{"formula": "polar orthorhombic (Pca21) HfO2 with Sc on 12.5% of the cation sites and W on 6.25% of the cation sites", "case": "stress-free, one quasi-random Hf26Sc4W2O64 cell", "xc": "r²SCAN+rVV10", "remark": "not checked against measurements", "lattice constant a [Å]": 5.231, "lattice constant b [Å]": 5.003, "lattice constant c [Å]": 5.035}
{"formula": "ZrO2:Al (Pca2₁, 12.5% cation-site substitution, 3.12% of O sites vacant for charge balance)", "case": "(001) film at -2% biaxial strain, one quasi-random Zr28Al4O62 cell", "xc": "DFT-r2SCAN", "remark": "not checked against measurements; the polar phase is strongly distorted", "lattice constant a [Å]": 5.162, "lattice constant b [Å]": 4.936, "lattice constant c [Å]": 5.135}
{"formula": "ZnO (wurtzite), Al content 4.17% of cation sites, compensating cation vacancies 2.08% of cation sites", "case": "stress-free, one quasi-random Zn45Al2O48 cell", "xc": "DFT-r2SCAN", "lattice constant a [Å]": 3.228, "lattice constant c [Å]": 5.196}
{"formula": "cubic zinc-blende AlN with 25% of the cations substituted by Mg and 8.33% by W", "case": "stress-free, one quasi-random Al32Mg12W4N48 cell", "xc": "r²SCAN+rVV10", "remark": "not checked against measurements", "lattice constant a [Å]": 4.480}
{"formula": "rutile cell of 8 TiO2 formula units with 2 Ti replaced with La and 1 O atom removed", "case": "lowest arrangement found, (101) film clamped to the lattice of MoO2, space group P1, the ideal rutile cell's axes", "xc": "DFT-PBEsol", "remark": "not checked against measurements; the rutile cell is probably only metastable; the rutile cell is partly reconstructed; for one orientation of the dopants; the film keeps a shear from its dopants' order", "lattice constant a [Å]": 4.963, "lattice constant b [Å]": 4.888, "lattice constant c [Å]": 3.150}
{"formula": "Ca-substituted ZnO in the rocksalt structure (Ca cation-site fraction 16.7%)", "case": "stress-free, one quasi-random Zn40Ca8O48 cell", "xc": "DFT-PBEsol", "remark": "not checked against measurements", "lattice constant a [Å]": 4.352}
{"formula": "perovskite BaTiO3/BaZrO3 (110) superlattice", "case": "3 and 1 cation planes in turn, stress-free, space group Pmm2, pseudocubic axes a ≤ b", "xc": "DFT (LDA)", "remark": "not checked against measurements", "lattice constant a [Å]": 3.971, "lattice constant b [Å]": 3.971, "lattice constant c [Å]": 4.076, "volume per formula unit [Å³]": 64.28, "mean bond angle at the anions that join octahedra [degrees]": 174.9}
{"formula": "Cr-substituted GaN in the rocksalt structure (Cr cation-site fraction 8.33%)", "case": "stress-free, one quasi-random Ga44Cr4N48 cell", "xc": "DFT-r2SCAN", "remark": "not checked against measurements; an electronic state is unsure", "lattice constant a [Å]": 4.216}
{"formula": "polar orthorhombic (Pca21) HfO2 with Sc on 3.12% of the cation sites and P on 3.12% of the cation sites", "case": "stress-free, one quasi-random Hf30ScPO64 cell", "xc": "DFT (LDA)", "remark": "not checked against measurements", "lattice constant a [Å]": 5.186, "lattice constant b [Å]": 4.975, "lattice constant c [Å]": 5.004}
{"formula": "wurtzite ZnO with Ga on 12.5% of the cation sites and compensating vacancies on 6.25% of the cation sites", "case": "stress-free, one quasi-random Zn39Ga6O48 cell", "xc": "r²SCAN+rVV10", "lattice constant a [Å]": 3.228, "lattice constant c [Å]": 5.157}
{"formula": "rock salt ZnO with In on 8.33% of the cation sites and compensating vacancies on 4.17% of the cation sites", "case": "stress-free, one quasi-random Zn42In4O48 cell", "xc": "DFT (LDA)", "remark": "not checked against measurements", "lattice constant a [Å]": 4.249}
{"formula": "perovskite BaTiO3/CaTiO3 (111) superlattice", "case": "1 and 1 cation planes in turn, stress-free, space group R3, pseudocubic axes a ≤ b ≤ c", "xc": "r²SCAN+rVV10", "remark": "not checked against measurements", "lattice constant a [Å]": 3.929, "lattice constant b [Å]": 3.929, "lattice constant c [Å]": 3.929, "volume per formula unit [Å³]": 60.66, "mean bond angle at the anions that join octahedra [degrees]": 165.1, "largest deviation of a cell angle from 90° [degrees]": 0.4}
{"formula": "polar orthorhombic (Pca21) HfO2 with Ba on 6.25% of the cation sites and Ta on 12.5% of the cation sites", "case": "stress-free, one quasi-random Hf26Ta4Ba2O64 cell", "xc": "DFT (LDA)", "remark": "not checked against measurements", "lattice constant a [Å]": 5.215, "lattice constant b [Å]": 5.020, "lattice constant c [Å]": 5.021}
{"formula": "cubic zinc-blende GaN with 4.17% of the cations substituted by Sr and 4.17% by Zr", "case": "stress-free, one quasi-random Ga44Sr2Zr2N48 cell", "xc": "DFT (LDA)", "remark": "not checked against measurements", "lattice constant a [Å]": 4.516}
{"formula": "cation-anion co-doped bulk AlN in the graphite-like hexagonal phase (sheets held planar, Ti replacing 8.33% of cations and C replacing 8.33% of anions)", "case": "stress-free, one quasi-random Al44Ti4C4N44 cell", "xc": "DFT (LDA)", "remark": "not checked against measurements", "lattice constant a [Å]": 3.301, "lattice constant c [Å]": 4.131}
{"formula": "layered hexagonal phase of ZnO with aluminum on 12.5% of the cation sites and a compensating cation-vacancy concentration of 6.25% of those sites, constrained to stay flat", "case": "stress-free, one quasi-random Zn39Al6O48 cell", "xc": "r²SCAN+rVV10", "lattice constant a [Å]": 3.383, "lattice constant c [Å]": 4.387}
{"formula": "cubic zinc-blende ZnO with 8.33% of the cations substituted by Li and 8.33% by B", "case": "stress-free, one quasi-random Zn40Li4B4O48 cell", "xc": "r²SCAN+rVV10", "remark": "not checked against measurements", "lattice constant a [Å]": 4.451}
{"formula": "NiAl3", "sg": "Pnma", "case": "cementite-type structure, axes c < a < b", "xc": "DFT-PBEsol", "lattice constant a [Å]": 6.574, "lattice constant b [Å]": 7.325, "lattice constant c [Å]": 4.777, "experiment": "a = 6.61 Å (ε, oP16, on the paper's own axes)"}
{"formula": "Ga/V co-substituted anatase TiO2 with 1 Ga and 1 V on the Ti sublattice per 16 f.u.", "case": "lowest arrangement found, stress-free, space group P1, the ideal anatase cell's axes a ≤ b", "xc": "r²SCAN+rVV10", "remark": "not checked against measurements", "lattice constant a [Å]": 3.762, "lattice constant b [Å]": 3.776, "lattice constant c [Å]": 9.521, "volume per formula unit [Å³]": 33.82, "largest deviation of a cell angle from 90° [degrees]": 0.3}
{"formula": "rs-CaO (16-f.u. supercell, 8 Ca replaced with Sr)", "case": "one quasi-random cell, stress-free, space group P1, pseudocubic axes a ≤ b ≤ c", "xc": "DFT-PBEsol", "remark": "not checked against measurements", "lattice constant a [Å]": 4.954, "lattice constant b [Å]": 4.955, "lattice constant c [Å]": 4.955, "volume per formula unit [Å³]": 30.41, "largest deviation of a cell angle from 90° [degrees]": 0.1}
{"formula": "perovskite CaTiO3 with 1 K for Ca and 1 Ta for Ti in 8 formula units", "case": "one quasi-random cell, stress-free, space group P1, pseudocubic axes a ≤ b ≤ c", "xc": "DFT (LDA)", "remark": "not checked against measurements", "lattice constant a [Å]": 3.786, "lattice constant b [Å]": 3.791, "lattice constant c [Å]": 3.800, "volume per formula unit [Å³]": 54.54}
{"formula": "Ca-doped polar orthorhombic (Pca2_1) HfO2 with Ca on 3.12% of cation sites, compensating vacancies on 1.56% and uncompensated vacancies on 3.12% of the O sites", "case": "stress-free, one quasi-random Hf31CaO61 cell", "xc": "DFT (LDA)", "remark": "not checked against measurements", "lattice constant a [Å]": 5.185, "lattice constant b [Å]": 4.974, "lattice constant c [Å]": 5.001}
{"formula": "(Be, Zr)-codoped AlN in the rocksalt structure (4.17% and 4.17% of cation sites, respectively)", "case": "stress-free, one quasi-random Al44Be2Zr2N48 cell", "xc": "DFT (LDA)", "remark": "not checked against measurements", "lattice constant a [Å]": 4.042}
{"formula": "rock salt GaN with Be on 4.17% of the cation sites and Ge on 4.17% of the cation sites", "case": "stress-free, one quasi-random Ga44Be2Ge2N48 cell", "xc": "DFT-PBEsol", "remark": "not checked against measurements", "lattice constant a [Å]": 4.219}
{"formula": "cubic rocksalt (B1) ZnO doped with gallium on 8.33% of the cation sites, charge-balanced by vacancies on 4.17% of the cation sites", "case": "stress-free, one quasi-random Zn42Ga4O48 cell", "xc": "DFT-r2SCAN", "lattice constant a [Å]": 4.257}
{"formula": "polar orthorhombic (Pca21) Hf0.5Zr0.5O2 with Ag on 6.25% of the cation sites and compensating vacancies on 4.69% of the O sites", "case": "stress-free, one quasi-random Hf15Zr15Ag2O61 cell", "xc": "DFT-HSE06", "remark": "not checked against measurements", "lattice constant a [Å]": 5.243, "lattice constant b [Å]": 5.057, "lattice constant c [Å]": 5.108}
{"formula": "layered hexagonal phase of AlN with a dysprosium cation fraction of 25%, constrained to stay flat", "case": "stress-free, one quasi-random Al36Dy12N48 cell", "xc": "DFT-r2SCAN", "remark": "not checked against measurements", "lattice constant a [Å]": 3.458, "lattice constant c [Å]": 4.503}
{"formula": "rocksalt (RS) AlN supercell with substitutional doping of 4.17 Zn per 100 cations and 4.17 O per 100 anions", "case": "stress-free, one quasi-random Al46Zn2N46O2 cell", "xc": "DFT-PBEsol", "remark": "not checked against measurements", "lattice constant a [Å]": 4.057}
{"formula": "rock-salt CaO with 2 Sr for Ca in 16 formula units", "case": "one quasi-random cell, stress-free, space group Fmmm, pseudocubic axes a ≤ b ≤ c", "xc": "DFT (LDA)", "remark": "not checked against measurements", "lattice constant a [Å]": 4.756, "lattice constant b [Å]": 4.756, "lattice constant c [Å]": 4.756, "volume per formula unit [Å³]": 26.89, "largest deviation of a cell angle from 90° [degrees]": 0.1}
{"formula": "rutile TiO2 codoped with 1 Zn_Ti and 2 Sb_Ti per 16 f.u.", "case": "lowest arrangement found, stress-free, space group P1, the ideal rutile cell's axes a ≤ b", "xc": "DFT-PBEsol", "remark": "not checked against measurements; the rutile cell can't hold a distortion that may lower it", "lattice constant a [Å]": 4.621, "lattice constant b [Å]": 4.625, "lattice constant c [Å]": 2.970, "volume per formula unit [Å³]": 31.73, "largest deviation of a cell angle from 90° [degrees]": 0.2}
{"formula": "layered hexagonal (held flat) GaN with Li on 12.5% of the cation sites and Ta on 12.5% of the cation sites", "case": "stress-free, one quasi-random Ga36Li6Ta6N48 cell", "xc": "r²SCAN+rVV10", "remark": "not checked against measurements", "lattice constant a [Å]": 3.352, "lattice constant c [Å]": 4.639}
{"formula": "(Mg, Ge)-codoped AlN in the rocksalt structure (8.33% and 8.33% of cation sites, respectively)", "case": "stress-free, one quasi-random Al40Mg4Ge4N48 cell", "xc": "r²SCAN+rVV10", "remark": "not checked against measurements", "lattice constant a [Å]": 4.066}